Computed values

compound & space group & case & method & remark & result \\
\hline
reaction Mo((CH3)3CN)2(HN(CH3)2)(NH)* → Mo((CH3)3CN)2(NH)* + HN(CH3)2* on Mo/N-terminated β-Mo2N(001) & - & - & harmonic transition-state theory on optB88-vdW//rev-vdW-DF2 & the same calculation in rev-vdW-DF2 missed its lab check on barriers & base-10 logarithm of the forward reaction rate constant in s⁻¹ at 200 °C 9.0; base-10 logarithm of the forward reaction rate constant in s⁻¹ at 300 °C 9.7; base-10 logarithm of the forward reaction rate constant in s⁻¹ at 400 °C 10.2 \\
second intermediate in the aqueous cleavage of the Si-O bond of SiF-O at a corner of the prism Si6O9, on the edge between its two triangles, whose other corners bear H (a cluster model of SiO2) by water (helped by H3PO4) & - & 3 further explicit waters, etchant at 1 mol/L, associative path; at this point: adduct & B3LYP-D4/C-PCM & - & Si–O(leaving group) distance 1.687 angstrom \\
adsorbate-free Cu(100) & - & surface Cu atom (bonded to 8 Cu, and to C of the adsorbate; 0.1 Å above the adsorbate-free surface's top heavy atom; one of 2 alike) beside reacted MgCp2 (split into C5H5Mg (on Cu) and C5H5 (on Cu)), surface coverage 0.99 nm⁻² & r2SCAN+rVV10 & other products may be lower & minimum Cu–Cu bond length 2.51 angstrom; maximum bond distance r$_{max}$(Cu–Cu) 2.58 angstrom; surface–adsorbate Cu–C bond length 2.18 angstrom \\
short-circuited Cr(001)/PbTiO$_{3}$(001)/Cr(001) capacitor with a tetragonal P4mm film & - & 16 cation planes thick, ending in TiO2 below and PbO above, bcc Cr strained to fit the film, abrupt single-domain model, polarized away from the top interface, planes counted from the interface that the polarization points away from & r2SCAN+rVV10 & not checked against measurements & out-of-plane polar offset Δz(cation–anion) at cation plane 1 0.58 angstrom; out-of-plane polar offset Δz(cation–anion) at cation plane 2 0.37 angstrom; out-of-plane polar offset Δz(cation–anion) at cation plane 3 0.52 angstrom; out-of-plane polar offset Δz(cation–anion) at cation plane 4 0.36 angstrom; out-of-plane polar offset Δz(cation–anion) at cation plane 5 0.48 angstrom; out-of-plane polar offset Δz(cation–anion) at cation plane 6 0.34 angstrom \\
three-coordinated Si defect (2 × Si, 1 × O neighbors) near the interface of Si(001) with HfSiO$_{4}$ & - & 0.6 Å into the Si from interface 2, the lower (001) face of Si against HfSiO4, total charge 0, reaction: Si-F + H2O → Si-OH + HF & r2SCAN+rVV10 + transition-state theory with a kT/h prefactor & one path at one site in one model; not checked against measurements & log₁₀ of the forward reaction rate (s⁻¹) including zero-point energy at 125 °C -10.5; log₁₀ of the forward reaction rate (s⁻¹) including zero-point energy at 400 °C -0.7; log10 k$_{r}$ (s⁻¹, ZPE-corrected, T = 125 °C) 0.7; log10 k$_{r}$ (s⁻¹, ZPE-corrected, T = 400 °C) 5.9 \\
gaseous GeMe3(OMe) & - & name: methoxytrimethylgermane & binary-encounter-Bethe (BEB) theory on G0W0 levels//ωB97X-D3(BJ) & not checked against measurements & total electron-impact ionization cross section Q$_{ion}$(10 eV) 0.0218 Å²; total electron-impact ionization cross section Q$_{ion}$(12 eV) 0.542 Å²; total electron-impact ionization cross section Q$_{ion}$(15 eV) 2.08 Å²; total electron-impact ionization cross section Q$_{ion}$(20 eV) 6.27 Å²; total electron-impact ionization cross section Q$_{ion}$(30 eV) 12.2 Å²; total electron-impact ionization cross section Q$_{ion}$(50 eV) 17.0 Å² \\
F-terminated Ge(100)-(2×1) (one F per dimer atom) & - & etch step (*Ge)2GeF2 + HCl(g) → (*Ge)GeClF2 + *GeH (HCl breaking the Ge-Ge back bond; once the site has reacted with 1 F2), 1.28 nm² supercell & r2SCAN+rVV10 & - & Ge-Cl distance at the transition state (a bond that the reaction forms) 2.35 Å; Ge-H distance at the transition state (a bond that the reaction forms) 1.99 Å; chlorine–hydrogen separation in the transition state for the bond that breaks 1.47 angstrom; TS bond distance of the Ge–Ge bond cleaved in the reaction 2.80 angstrom; lower limit of the transition-state imaginary vibrational frequency 626 cm⁻¹ \\
amorphous In-Ga-Zn oxide (In:Ga:Zn = 1:3:6) & - & Zn atom (with a share of the trapped electrons; neighbours O at 1.97, 2.08 and 2.19 Å; nearest metal Ga at 2.56 Å; 1.3 Å from the defect) at an O vacancy (charge 0; the missing O was bonded to 1 Ga and 2 Zn; nearest metals Zn at 1.3 Å, Ga at 1.6 Å, Ga at 2.8 Å, Zn at 2.9 Å and Zn at 3.4 Å) & r2SCAN ΔSCF & not checked against measurements; a learned potential made the glass & Zn 2p core-level binding energy shift relative to the Zn average in the defect-free film 0.05 eV \\
bare W(110) substrate & - & ordered monolayer of the carboxylic acid C7H5F9O2 (R-COOH → RCOO* + ½ H2, R = 1H,1H,2H,2H-perfluorohexyl), grafting density 3.54 molecules/nm², 1 per simulation cell & r2SCAN+rVV10 on rev-vdW-DF2 geometries & not checked against measurements & substrate workfunction (WF) before SAM deposition 5.02 eV \\
IrCl(CO)$_{3}$* dissociation into IrCl(CO)$_{2}$* and CO* on B-precovered Ir(111) (21.3 B/nm²) & - & 1.03 nm² surface supercell & harmonic transition-state theory on rev-vdW-DF2 & this method missed its lab check on clean surfaces' barriers; the surface itself rearranges; an adsorbed state may be short-lived; the barrier may be too high, as the path starts above the reactants' lowest state; the search may have missed a lower arrangement of the layer; may be too fast, as any rise to the separated fragments isn't counted & base-10 logarithm of the forward reaction rate constant in s⁻¹ at 200 °C 4.5; base-10 logarithm of the forward reaction rate constant in s⁻¹ at 300 °C 6.5; base-10 logarithm of the forward reaction rate constant in s⁻¹ at 400 °C 7.9 \\
SiH$_{2}$I/Si-terminated CoSi$_{2}$(111) with an Cl precoverage of 9.0 nm⁻² & - & 1.12 nm² surface supercell & rev-vdW-DF2 & this method missed its lab check on clean surfaces; the surface itself rearranges; the layer rearranges into a higher form than its reference, and a lower one may exist; may include a further rebuilding of the surface & reaction energy to form it from the gases SiH$_{4}$, HI and H$_{2}$ -0.16 eV; ΔΔE_ads vs. clean surface (positive = weaker binding) 1.64 eV \\
the aqueous cleavage of the Si-C bond of Si(CH3)(OH)2-CH3 (a cluster model of a low-k organosilicate) by water & - & 3 further explicit waters, in pure water, dissociative path & DLPNO-CCSD(T)/CBS//B3LYP-D4 plus ωB97M-V/SMD solvation & this method missed its lab check & ΔG‡(25 °C, largest rise from reactants or any earlier minimum) 215.4 kJ mol⁻¹; log10 of the reaction rate per bond in 1/s from the Eyring equation for pure water at 25 °C -24.9 \\
ferroelectric Pca2_1 Hf$_{0.5}$Zr$_{0.5}$O$_{2}$(001) film sandwiched between W(110) electrodes under short-circuit conditions & - & 8 cation planes thick, ordered alloy, bcc W strained to fit the film, abrupt single-domain model, polarization counted from cubic fluorite, with Ta in place of all the outermost cations and 1/2 O added for each outermost cation at its top interface & r2SCAN+rVV10 & not checked against measurements; such voltages were far off in lab checks, mostly with the wrong sign & built-in bias from the top-minus-bottom electron barrier difference at zero electric displacement -0.10 V \\
zinc-blende BP & No. 216 & substitutional Cr on the B site, charge q = 0, 2S = 3 & PBEsol (partly with r2SCAN force constants) + T-matrix & not checked against measurements; leaves out scattering by the defect's spin or reorientation; rough, as its electronic state depends on the k-points; sensitive to a small gap between the defect's levels & lowest resonance frequency in phonon scattering from the phase shifts, including broad resonances 2.0 THz \\
ordered Hf$_{0.5}$Zr$_{0.5}$O$_{2}$ & No. 7 & substitutional La on the Zr site next to an interstitial H atom, polar orthorhombic phase, Hf and Zr in alternate (001) planes, charge -1, spin 1/2, about C1 symmetry, nucleus: Zr with 7 O at 2.08 to 2.21 Å, 3.29 Å from the atom with the most spin & HSE & hardly checked against measurements for such a metal; this charge is never the stable one; much of the isotropic part may be the PAW potential's error; the isotropic part is numerically unsure by about 3 MHz; the orbital term is left out, and may be large; the isotropic part lacks core polarization & ⁹¹Zr isotropic hyperfine coupling constant 21.7 MHz \\
planar-constrained hexagonal h-AlN with 16.7% of the cations replaced by Ga and 16.7% by La & - & unstressed, disorder represented by a single Al$_{32}$Ga$_{8}$La$_{8}$N$_{48}$ quasirandom cell & HSE06 on r2SCAN+rVV10 geometries & this method missed its lab check & calculated energy gap (counting any defect levels) 2.67 eV \\
amorphous In-Ga-Zn-O (In:Ga:Zn = 1:4:1) & - & Zn atom (bonded to 4 O; 3.22 Å from the defect) at interstitial H (charge -1; as a hydroxyl; nearest metals Zn at 2.7 Å, In at 2.7 Å, In at 3.1 Å, Zn at 3.2 Å and Ga at 3.3 Å) & HSE06 on r2SCAN geometries & such values missed their lab check; a learned potential made the glass; metals trap two of the electrons, and in HSE06 such forms are almost never as stable as charge +1 & zinc-67 quadrupolar coupling C_Q 17.6 MHz \\
gaseous CoF(iPr-amd) & - & name: (N,N'-diisopropylacetamidinato)fluorocobalt & binary-encounter-Bethe (BEB) theory on G0W0 levels//ωB97X-D3(BJ) & not checked against measurements & total electron-impact ionization cross section Q$_{ion}$(70 eV) 30.1 Å²; total electron-impact ionization cross section Q$_{ion}$(100 eV) 30.1 Å²; total electron-impact ionization cross section Q$_{ion}$(200 eV) 25.1 Å²; total electron-impact ionization cross section Q$_{ion}$(500 eV) 15.4 Å²; total electron-impact ionization cross section Q$_{ion}$(1000 eV) 9.51 Å² \\
Ge in place of one Si atom 5.4 Å below the Sc-terminated ScSi(010) surface & - & axes c < a < b & rev-vdW-DF2 & this method missed its lab check on pure metals; run without spin, though it may be magnetic & E$_{f}$(Ge_Si) with respect to solid Ge and Si 0.02 eV \\
ZrSSe monolayer on a GaSe monolayer in AbbA CbA stacking, with ZrSSe ordered Se-Zr-S from the bottom & - & atomic planes listed from the bottom, A/B/C for anions, layers strained to share one in-plane unit cell & LDA & not checked against measurements & valence band edge E$_{v}$ relative to the vacuum above the top surface -5.838 eV; CBM energy referenced to the top-surface vacuum level -5.404 eV \\
decomposition of SiH$_{2}$CH$_{2}$CHCH$_{2}$* into SiHCH$_{2}$CHCH$_{2}$* and H* over Ni/Si-terminated NiSi(010) (lattice constants ordered b < a < c) & - & - & harmonic transition-state theory on optB88-vdW//rev-vdW-DF2 & the same calculation in rev-vdW-DF2 missed its lab check on barriers & base-10 logarithm of the forward reaction rate constant in s⁻¹ at 200 °C 11.0; base-10 logarithm of the forward reaction rate constant in s⁻¹ at 300 °C 11.4; base-10 logarithm of the forward reaction rate constant in s⁻¹ at 400 °C 11.7; log10 of the reverse reaction rate per site in s⁻¹ at unit coverages and 300 °C 9.0 \\
a 4-atom Bi cluster on bare rutile TiO2(110) & - & unreacted with the surface & HSE06+D3(BJ)//r2SCAN+rVV10 & the same calculation in r2SCAN+rVV10 missed its lab check; depends on the slab's thickness & energy of the heaped or upright form relative to the flat-lying form -0.47 eV \\
O-for-N substitution near the SiO$_{2}$/Si$_{3}$N$_{4}$ interface & - & interface 2, depth 0.4 Å into a-Si$_{3}$N$_{4}$, 3 silicon neighbors & HISS & one site in one model; shallow levels aren't counted & charge state stable throughout the band gap of amorphous Si$_{3}$N$_{4}$ 1 e \\
oxygen vacancy in amorphous In–Zn–O (In:Zn = 2:1) & - & 168-atom model no. 3 & HSE06 + transition-state theory with r2SCAN prefactors & a learned potential made the glass; not checked against measurements; corrected for the glass's own relaxation; a lower path may be missing & log₁₀ D$_{q}$ (cm² s⁻¹), q = +2, at 100 °C -17.3; log₁₀ D$_{q}$ (cm² s⁻¹), q = +2, at 200 °C -13.7; log₁₀ D$_{q}$ (cm² s⁻¹), q = +2, at 300 °C -11.5; log₁₀ D$_{q}$ (cm² s⁻¹), q = +2, at 400 °C -10.0 \\